| Crystal | Case | Theory | Remark | Energy barrier for the surface reaction from the adsorbed initial state [eV] |
|---|---|---|---|---|
| BHOC(CH3)(CHC(CH3)(O))* → acac* + BH* on Ni(111) | acac: acetylacetonate | r2SCAN+rVV10//rev-vdW-DF2 | the same calculation in rev-vdW-DF2 missed its lab check | 1.17 |
| Mo(C2H5)F2(ads) → MoF2(ads) + C2H5(ads) on Mo(110) | - | r2SCAN+rVV10//rev-vdW-DF2 | the same calculation in rev-vdW-DF2 missed its lab check | 0.35 |
| the reaction cyclo[C(CHC)CHCHCHCH]* → CHCHCHCHCCHC* on Rh(111) | - | RPBE//rev-vdW-DF2 | - | 1.20 |
| reaction RuCp2* → Ru(cyclo[CCHCHCHCH])(Cp)* + H* on Ru(0001) precovered with 10.1 O per nm² | 1.59 nm² cell | RPBE//rev-vdW-DF2 | includes a transfer of charge that depends on the cell, and is probably overstated; the barrier may be too low, as DFT didn't follow the whole path | 1.16 |